Simulation summary

compound	symmetry	case	theory	remark	result
TiC	Fm-3m	La migration by the vacancy mechanism, on Ti's site, paired with a vacancy of Ti	r2SCAN meta-GGA	not checked against measurements; a lower path may be missing; activation energies built on it missed their lab check	migration barrier (in all three dimensions) 5.16 eV
rutile (TiO2)	-	Cr atom occupying a Ti lattice site, charge +1, spin 1/2, about C1 symmetry, nucleus: Ti with 6 O at 1.92 to 2.00 Å, 2.96 Å from the atom with the most spin	HSE06 hybrid DFT	-	net spin on the atom (in its Voronoi cell) 0.006 electrons; net s spin on the atom (in its PAW sphere) 0.002 electrons; net p spin on the atom (in its PAW sphere) 0.002 electrons; net d spin on the atom (in its PAW sphere) 0.004 electrons
amorphous InGaZnO4 with 6.9 OH per nm²	-	band of the O-H stretch of OH bonded to Al and Zn (one mode per cell) at the reacting site after the step O-AlCl2* + H2O → O-AlCl(OH)* + HCl (earlier: AlCl3 monomer binds at O-H and loses Cl as HCl), 1.2 nm² cell	r²SCAN+rVV10	one small patch, and a learned potential made the glass; the product may have lower forms	mean length of the stretching bonds 0.961 Å
gaseous SOI2	-	name: diiodooxosulfur	binary-encounter-Bethe (BEB) theory on Hartree-Fock orbitals with an ωB97M-V threshold	not checked against measurements	total electron-impact ionization cross section at 10 eV 0.0769 Å²; total electron-impact ionization cross section at 12 eV 1.06 Å²
Bi3SbTe6	R-3m, No. 166	Sn atom occupying a Te lattice site, an ordered alloy, on the 6c site with 3 Bi neighbours at a mean 3.07 Å, with the pure elements as reservoirs	HSE06 hybrid DFT	not checked against measurements	formation energy with Fermi level in mid gap 1.35 eV; most stable charge with Fermi level in mid gap -2 e; formation energy with Fermi level at valence band top (charge +4) 0.46 eV; formation energy with Fermi level at valence band top (charge 0) 1.45 eV; formation energy with Fermi level at valence band top (charge -2) 2.07 eV
reaction Ru(cymene)(tmm)* + O* → Ru(CH2C(CH)CH2)(cymene)* + OH* on Ru(0001) precovered with 5.0 O per nm²	-	1.59 nm² cell, cymene: p-cymene, tmm: trimethylenemethane	rev-vdW-DF2	this method missed its lab check on clean surfaces' barriers	activation barrier from the separately adsorbed reactants 0.90 eV
MoN	Pnma, No. 62	vacancy-assisted La migration, on Mo's site, paired with a vacancy of Mo, axes b < c < a	PBEsol on r²SCAN geometries	not checked against measurements; the perfect host can distort, which makes this less sure; a structure wasn't relaxed in its final electronic state; activation energies built on it missed their lab check	migration barrier (along [010]) 3.64 eV; upper bound on the migration barrier (within the (100) plane) 4.07 eV; upper bound on the migration barrier (in all three dimensions) 4.20 eV; top of the highest hop in which the guest moves (above the lowest guest-vacancy pair) 0.22 eV
m-ZrO2	-	Tc atom occupying a Zr lattice site, charge -3, spin 1, about C1 symmetry, nucleus: O with 1 Tc at 1.98 Å and 2 Zr at 1.99 to 2.11 Å, 1.98 Å from the atom with the most spin	DD-PBE0 on HSE06 geometries	this charge is never the stable one; the ground state is unsure	isotropic ¹⁷O hyperfine coupling a -2.32 MHz; axial ¹⁷O hyperfine coupling b (A∥ = a + 2b) 3.35 MHz; quadrupole coupling eQVzz/h of ¹⁷O -1.48 MHz; net spin on the atom (in its Voronoi cell) 0.104 electrons
initially bare Si(100), with buckled dimers (p(2×2)), after adding 10.2 Cl per nm²	-	one impact of a neutral 25 eV H atom, incident along the normal, aimed at a point 0.1 Å from the highest Si atom, on a line that passes 1.85 Å from Cl 1.0 Å above the top and 0.10 Å from Si at the top, slab at 0 K, depths below the host's highest atom, negative above it	r²SCAN molecular dynamics	the pseudopotentials make the closest collision's repulsion too low; one trajectory, not a mean	kinetic energy of the projectile (at 0.1 fs) 25.03 eV; kinetic energy of the projectile (at 1 fs) 24.96 eV; kinetic energy of the projectile (at 2 fs) 24.63 eV; kinetic energy of the projectile (at 2.9 fs) 23.90 eV; kinetic energy of the projectile (at 3.9 fs) 14.45 eV; kinetic energy of the projectile (at 4.6 fs) 0.87 eV
fluorinated monoclinic ZrO2(-111), with 18.0 F per nm²	-	reaction Zr* + 4 F* + 2 Hdmae(g) → Zr vacancy + ZrF2(dmae)2(g) + 2 HF(g) (dmae = 2-dimethylaminoethoxide) at a top Zr atom (originally bonded to 6 F; already out on the surface, 6.4 Å from its lattice site), in a rebuilt form of the surface, 1.33 nm² cell	RPBE//r²SCAN+rVV10	r2SCAN+rVV10 missed its lab check on which materials etch; the surface has many rebuilt forms, and lower ones may exist; the surface is metastable, as it has a lower form	overall reaction energy per atom removed 1.65 eV
Ge	-	pair made of the H interstitial and Al on a lattice site, at the measured lattice, charge 0, Cs symmetry, local vibrational mode: the 2nd highest of 5, a bend or wag of H across its bonds to Ge and Al	r2SCAN meta-GGA	the cell may be too small; less sure, as it changed much with one k-point	harmonic wavenumber 654 cm-1; harmonic wavenumber (D in place of the defect's H) 498 cm-1
CHOH on CO-precovered Ir(111) (3.9 CO/nm²)	-	1.03 nm² cell	rev-vdW-DF2	-	shortest bond from adsorbate C to surface Ir 1.91 Å; C-H bond length within the adsorbate 1.10 Å; C-O bond length within the adsorbate 1.31 Å; O-H bond length within the adsorbate 0.99 Å
reaction Si(OH)3-OHf(OH)3 + H3PO4 (aqueous Si–O cleavage, Hf silicate cluster model)	-	3 further explicit waters, etchant at 1 mol/L, associative path	ωB97M-V/SMD//B3LYP-D4	this method missed its lab check; the change with temperature is unreliable; the metal has fewer neighbors than in many solids, so may react far more easily than its film; the metal may hold too few waters; forms with a further bridge, which can be much lower, were left out	Gibbs energy barrier at 80 °C (largest rise from the reactants or any minimum reached first) 75.0 kJ/mol; log10 of the Eyring rate per bond in s⁻¹ (80 °C, 1 mol/L of etchant) 1.8; Gibbs energy barrier at 160 °C (largest rise from the reactants or any minimum reached first) 78.3 kJ/mol; log10 of the Eyring rate per bond in s⁻¹ (160 °C, 1 mol/L of etchant) 3.5
gas-phase oxidative addition RhCp + H2S → RhHCp(SH)	-	-	ωB97M-V//ωB97X-D3(BJ)	-	Eckart tunneling factor at the highest transition state (100 °C, triplet path) 1; Eckart tunneling factor at the highest transition state (200 °C, triplet path) 1; Eckart tunneling factor at the highest transition state (300 °C, triplet path) 1; Eckart tunneling factor at the highest transition state (400 °C, triplet path) 1
alpha-cristobalite SiO2 (101) surface carrying 4.9 × 10¹⁴ single silanols/cm²	-	gain peak (mostly the rock of CH3 bonded to C) in the infrared difference spectrum (after less before, reacting groups only, field normal to the surface, 20 cm-1 line width) of the step O-H* + Hf(NEt2)4 → O-Hf(NEt2)3* + HNEt2, 1.6 nm² cell	r²SCAN+rVV10	not checked against measurements; the product may have lower forms	infrared intensity gained (per cell, as that of one line of the same height) 27 km/mol
Ni2Al3	P-3m1	He migration by the interstitial mechanism, at the highest saddle for diffusion in three dimensions, He next to 2 Ni and 1 Al	r2SCAN meta-GGA	-	vibrational energy ħω of He in the fixed host (lower of two modes across the path) 56 meV; vibrational energy ħω of He in the fixed host (higher of two modes across the path) 81 meV
paraguanajuatite (Bi2Se3)	-	Te atom occupying a Se lattice site, on the 6c site with 3 Bi neighbours at a mean 2.85 Å, in the growth that favours it most, with chemical potentials relative to the elements of -0.49 eV for Te and -0.73 eV for Se	r²SCAN+rVV10 with HSE06 band edges	not checked against measurements	formation energy with Fermi level at valence band top (charge +2) 0.63 eV; formation energy with Fermi level at valence band top (charge 0) 0.06 eV; formation energy with Fermi level in mid gap 0.06 eV
dissociation of adsorbed CHCHCHCHCHCCHCH into adsorbed CHCHCHCHCCHCH and CH on Al/Cu-terminated η2-CuAl(001) (axis setting b < c < a)	-	-	optB88-vdW//rev-vdW-DF2	not checked against measurements	reaction energy (each species adsorbed separately) 0.40 eV
MgO	-	Mn atom occupying a Mg lattice site, charge +2, 3 unpaired electrons	PBEsol (partly with r²SCAN force constants) + T-matrix	not checked against measurements; the defect's scattering is probably a little low; a charged defect's resonance can depend on the cell's size; leaves out scattering by the defect's spin or reorientation	lowest resonant phonon-scattering frequency (sharp or broad, from the scattering phase shifts) 11 THz
amorphous In-Ga-Zn-O (In:Ga:Zn = 1:1:2)	-	In atom (with a share of the trapped electrons; neighbours O at 2.15, 2.15, 2.22 and 2.31 Å; H at 2.37 Å; nearest metal Ga at 2.74 Å; 2.03 Å from the defect) at an O vacancy holding one H (charge -1; as H on metal; the missing O was bonded to 1 In, 1 Ga and 2 Zn; nearest metals In at 2.0 Å, Zn at 2.0 Å, Zn at 2.1 Å, Ga at 2.2 Å and Zn at 3.4 Å)	r2SCAN meta-GGA	not checked against measurements; a learned potential made the glass; metals trap two of the electrons, and in HSE06 such forms are almost never as stable as charge +1; without the cell's charged background, about 0.2 eV higher per unit of positive charge; with the core hole its sign may differ	initial-state In 1s binding-energy shift (relative to its element's mean in the defect-free film) 0.28 eV; initial-state In 1s binding-energy shift (relative to the same atom without the defect) -0.01 eV
short-circuited Pt/o-Hf0.5Zr0.5O2/Pt heterostructure (polar Pca2_1 phase, all layers (111)-oriented)	-	6 cation planes thick, ordered alloy, fcc Pt strained to fit the film, abrupt single-domain model, polarization counted from cubic fluorite, with 1/2 N added for each outermost cation at its top interface, polarized away from the top interface, at the interface that the polarization points away from	r²SCAN+rVV10	not checked against measurements; an electrode reconstructed	greatest height of the film's O beyond its outermost cations 1.31 Å
hydroxylated wurtzite ZnO(10-10), with 3.0 terminal OH, 3.0 bridging OH and 3.0 H2O per nm² of surface	-	C atom (in C9H24HfN3; bonded to 3 H and N; 2.5 Å above the adsorbate-free surface's top heavy atom) of the adsorbed product of the step O-H* + Hf(NEtMe)4 → O-Hf(NEtMe)3* + HNEtMe, coverage 0.75 per nm²	r²SCAN ΔSCF on r²SCAN+rVV10 geometries	not checked against measurements; the product may have lower forms	core-level C 1s binding-energy shift (relative to C bonded to 3 H and N in gaseous Hf(NEtMe)4, a mean over 4 such atoms) -0.61 eV; initial-state part of the C 1s shift (relative to C bonded to 3 H and N in gaseous Hf(NEtMe)4, a mean over 4 such atoms) 0.17 eV; final-state (screening) part of the C 1s shift (relative to C bonded to 3 H and N in gaseous Hf(NEtMe)4, a mean over 4 such atoms) -0.78 eV
GaP	-	Ta atom occupying a Ga lattice site, net spin 2 μB at charge 0 and 1 μB at charge -1	HISS	the spin is unsure; one charge would lose its carrier to a band	mass-weighted displacement ΔQ between the charge states (0/-1) 0.94 amu^½ Å; largest displacement of an atom between the charge states (0/-1) 0.04 Å
gas-phase dissociative ionization e⁻ + Te(NH2)(NEt2) → Te(NH2)⁺ + NEt2 + 2 e⁻	-	-	B2GP-PLYP-D3(BJ)//ωB97X-D3(BJ)	not checked against measurements; a ground state's spin is unsure	thermochemical threshold energy at 0 K 9.93 eV
a Si dangling bond (backed by two Si and one O) near the interface of HfO2 on Si(001)	-	0.4 Å into the Si from interface 1, the upper (001) face of Si against HfO2, total charge 0, reaction: Si-H → bare Si + H in a nearby bond	HSE06 hybrid DFT	one path at one site in one model; the products have a lower arrangement; this method missed its lab check	reverse barrier 0.15 eV; reaction energy (final less initial state) 2.67 eV
α-Al2O3	R-3c	Re on Al's site, net spin 2 μB at charge +2 and 3 μB at charge +1	DD-r²SCAN	such values missed their lab check	emission width at 0 K (electron capture at charge +2) 0.81 eV; emission width at 0 K (hole capture at charge +1) 0.72 eV
Cu	Fm-3m, No. 225	ordered alloy with Mn substituting for 1 of 16 Cu atoms, neutral Cu15Mn cell of symmetry Im-3m, in tension along [110], other stresses relaxed	DFT (PBEsol)	not checked against measurements; earlier instabilities weren't tested	ideal tensile strength (first peak of the true stress) 5.39 GPa; engineering tensile strain at the peak stress 7.5 %; change in the ideal tensile strength from the pure host's -5.0 %
a Ge dangling bond (backed by three Si) near the interface of SiO2 on relaxed Si0.75Ge0.25(001)	-	0.5 Å into the Si0.75Ge0.25 from interface 2, total charge 0, reaction: Ge• + H2O → Ge-OH + H	r²SCAN+rVV10 + transition-state theory with a kT/h prefactor	one path at one site in one model; the released atom ends up bonded, not free; not checked against measurements	log10 of the zero-point-corrected reverse rate per second (at 125 °C) 5.5; log10 of the zero-point-corrected reverse rate per second (at 400 °C) 8.7
OsAl	Pm-3m, No. 221	vacancy-assisted Fe migration, on Al's site, paired with a vacancy of Al, rich limits set by the pure elements or spontaneous vacancies, ignoring other compounds	PBEsol on r²SCAN geometries	the same calculation in r2SCAN missed its lab check; diffusion in real samples may be far faster	activation energy of diffusion with equilibrium vacancies (Os-rich) 6.58 eV; activation energy of diffusion with equilibrium vacancies (Al-rich) 7.29 eV
Pt(111) with adsorbed CH3CHI	-	-	rev-vdW-DF2	this method missed its lab check	formation energy (against CH4(g), HI(g) and H2(g)) 0.21 eV
homogeneous gas-phase protolytic reaction between Ta(CH3)3Cl2 and HBr producing Ta(CH3)2BrCl2 and CH4	-	-	PBE0-D3(BJ)//ωB97X-D3(BJ)	the same calculation in ωB97M-V missed its lab check on transition metals' reaction enthalpies	reaction enthalpy at 298 K -154.1 kJ/mol
amorphous LaAlO3	-	one H2 molecule, at one cell's bottleneck, in a ring of 2 Al, 4 La and 6 O atoms, centred 1.61 Å from the nearest atom of the undisturbed glass, closest contact H to O 1.61 Å	transition-state theory on r²SCAN+rVV10	not checked against measurements; a learned potential made the glass; bonds of the glass change; for the intact gas, which may also react with the glass; uncertain by an order of magnitude or more; a real film may be far more permeable	log10 of the permeability in mol/(m s Pa) (that cell's, dilute gas, 25 °C) -40.5; log10 of the permeability in mol/(m s Pa) (that cell's, dilute gas, 200 °C) -30.6; log10 of the permeability in mol/(m s Pa) (that cell's, dilute gas, 400 °C) -25.7